Q: What does a mean-field microkinetic model on optB88-vdW//rev-vdW-DF2 (worse than guessing on published processes) give for [CuI]3 + H2 thermal ALD of Cu on an Cu(111) substrate (doses: 10 Pa for 2 s then 100 Pa for 10 s, with 5 s purges) (remark: this model missed its lab check; growth may be false or begin too cold, as the functionals may put it too far downhill; unlimited, CVD-like growth from an endless supply of gas)?
A: The net growth per cycle (GPC) of Cu at 400 °C is 4.8 atoms/nm².